Q: What does HSE12 give for orthorhombic Al3Mg in Fmmm?
A: The theoretical band gap is 0.0 eV.

Q: What does PBE0+SOC give for rhombohedral Cd2Hg3S5 in R3m?
A: The theoretical band gap is 1.5 eV.